Within LDA, GeSb$_{2}$Se$_{2}$Te$_{2}$ (Imm2, No. 44) is found to have an atomic volume of 28.5 Å³/atom. Within rev-vdW-DF2, HfSSe (P3m1, No. 156) (+0.75% uniaxial strain along [1-100]) is found to have a softest optical mode frequency at q = 0 (negative if unstable) of 99.87 cm^-1. Within HSE, Sc3AlN4 (Pm) (-2% biaxial strain in the (010) plane) (remark: doubtful: it includes the strain energy of another functional's geometry) is found to have an E$_{strained}$ − E$_{unstrained}$ of 2.915 meV atom⁻¹. Within BLYP+D3, Pb2BrI3 (P3m1) is found to have a calculated energy gap of 2.23 eV. ordered InSe$_{0.75}$S$_{0.25}$ (P3m1, No. 156) (+1.5% biaxial strain in the (0001) plane, other dimensions held) was studied in PBE+D3(BJ) (remark: doubtful: the gap is so narrow that the bands may be inverted), where its hole effective mass (harmonic mean over directions) equals 0.110 m0. Within GGA-PBE, Ti2Zr3Al (R32) is found to have a density of states within about 0.2 eV of the Fermi energy of 1.098 states/eV per atom. SiC (P63/mmc) (+2% uniaxial strain along [11-20], other dimensions held) was studied in CHGNet 0.3.0 (machine-learned potential), where its E$_{strained}$ − E$_{unstrained}$ equals 4.673 meV atom⁻¹ and its uniaxial tensile stress (negative in compression) equals 9.690 GPa. GeSn$_{2}$N$_{4}$ (Pm, No. 6) was studied in GGA-PBE (remark: doubtful: the gap is so narrow that the bands may be inverted), where its effective mass of electrons equals 0.12 m0. La2MnSb4 (P-4m2) (+3.6% shear strain between [100] and [001]) was studied in PET-OMat-S (machine-learned potential), where its E$_{strained}$ − E$_{unstrained}$ equals 3.614 meV atom⁻¹ and its shear stress τ equals 1.097 GPa. TiWCN (P$\bar{3}$m1, No. 164) (+0.75% biaxial strain in the (0001) plane) was studied in GGA-PBEsol, where its density of states at the Fermi level equals 0.687 states/eV per atom, its E$_{strained}$ − E$_{unstrained}$ equals 1.688 meV atom⁻¹ and its average in-plane stress (tensile positive) equals 3.740 GPa. Within PBE+U, corundum-type V2O3 (R-3c) (no spin) (remark: doubtful) is found to have a density of states within about 0.4 eV of the Fermi energy of 0.957 states/eV per atom. Within PBE+D3(BJ), HfMoSe4 (P-3m1) is found to have a density of states within about 0.4 eV of the Fermi energy of 0.191 states/eV per atom. Sn$_{3}$HfSe$_{8}$ (P2/m, No. 10) was studied in vdW-DF (remark: doubtful: it includes the strain energy of another functional's geometry), where its E$_{f}$ equals -0.51 eV/atom. Al$_{5}$GaN$_{6}$ (R3, No. 146) was studied in GGA-PBE, where its hole effective mass (harmonic mean over directions) equals 0.643 m0, its isotropic shear modulus μ (Hill approximation) equals 118.2 GPa, its E$_{VRH}$ equals 293.8 GPa, its elastic modulus C$_{11}$ equals 365.4 GPa and its elastic modulus C$_{12}$ equals 124.9 GPa. FeSeS (Pmn2$_{1}$, No. 31) (+2.4% biaxial strain in the (100) plane) was studied in GGA-PBEsol, where its softest optical mode frequency at q = 0 (negative if unstable) equals 158.3 cm^-1. Within GGA-PBE, PbSnSSe (Pmm2) (+4.5% shear strain between [010] and [100]) is found to have an E$_{strained}$ − E$_{unstrained}$ of 2.875 meV atom⁻¹ and a shear stress τ of 0.726 GPa. Mn$_{2}$Ag$_{2}$O$_{3}$ (P4$_{3}$2$_{1}$2, No. 96) was studied in r²SCAN, where its largest on-site spin moment equals 4.400 Bohr magnetons. Ba2Ca3As2O2 (I4/mmm) was studied in GGA-PBEsol, where its elastic modulus C$_{13}$ equals 21.38 GPa, its elastic modulus C$_{33}$ equals 70.91 GPa, its elastic modulus C$_{44}$ equals 21.71 GPa, its Poisson's ratio (Hill) equals 0.248, its speed of sound (longitudinal, polycrystalline) equals 4.448 km/s and its shear sound speed (polycrystalline) equals 2.574 km/s. MgNi2O3 (Immm) was studied in PBE+U, where its atomic volume equals 9.4 Å³/atom. CdSn$_{2}$MgS$_{4}$ (Cmmm, No. 65) was studied in PW91, where its density of states within about 0.2 eV of the Fermi energy equals 0.142 states/eV per atom. Within PET-OMat-S (machine-learned potential), TiIn$_{2}$MgS$_{6}$ (R3, No. 146) (remark: without LO-TO splitting) is found to have a top zone-centre optical mode of 334 cm^-1. Within GGA-PBEsol, cubic perovskite NiAgF3 (Pm-3m) (remark: doubtful) is found to have a compression modulus of 110 GPa. Within GGA-PBEsol, an atomically thin sheet of InSbTe$_{3}$ (-1% uniaxial strain along a shortest lattice vector) (remark: doubtful: the cells may differ in a second way, such as a distortion that only some of them made, so their differences needn't come from the stated change) is found to have an ionization energy of 4.87 eV. Within r²SCAN, ordered Cd$_{0.5}$Zn$_{0.5}$Te (P3m1, No. 156) (-1% biaxial strain in the (0001) plane) is found to have a perpendicular strain ε$_{⊥}$ along the (0001) normal of 0.629 %.